Calculated properties

- Y6BiAs2S3 (space group P-1, no. 2): r²SCAN electronic density of states near the Fermi level (within about 0.4 eV) 0.329 states/eV per atom
- Sr2LaTe3 (space group P-3m1): HSE06 electronic density of states near the Fermi level (within about 0.2 eV) 0.276 states/eV per atom
- Pd3Se2 (space group R32), neutral Se vacancy, 45-atom cell: r²SCAN average outward displacement of the defect's nearest neighbors -0.001 Å, maximum host-atom displacement 0.073 Å
- Mg2Cd2ZnTe5 (space group Cm, no. 8), tellurium-site antimony (site 1 of 5), sublattice concentration 1/15: LDA (remark: doubtful: it includes the strain energy of another functional's geometry) substitution energy E_sub 2.10 eV
- Hf5TaRu6 (space group Immm), neutral Ta-on-Hf antisite (site 1 of 3), 24-atom cell: SCAN+rVV10 electronic density of states near the Fermi level (within about 0.4 eV) 0.620 states/eV per atom
- Fe2HfSi2 (010) surface (space group Pbcm, no. 57), slab thickness = 10.4 Å: r²SCAN (remark: doubtful) net magnetic moment μ 0.11 μ_B/atom
- ilmenite-type MgSnO3 (space group R-3, no. 148): SevenNet-0 (machine-learned potential) formation energy from the elements -2.12 eV/atom
- Ti2Ni9Sb (space group P4/mmm, no. 123), antimony-site lead, sublattice concentration 1/4: r2SCAN+SOC electronic density of states near the Fermi level (within about 0.4 eV) 0.456 states/eV per atom